Computed values

| Crystal | Case | Functional | Remark | Layer-resolved ECoN, cation layer 5 from the higher-E_vac surface |
|---|---|---|---|---|
| vacuum-separated ZrO2 (010) slab containing 5 cation planes and constructed from the non-centrosymmetric orthorhombic structure (space group Pca2_1) | polar axis along c, clean surfaces | r²SCAN+rVV10 | not checked against measurements; it may have no barrier to the lower form; only metastable | 5.4 |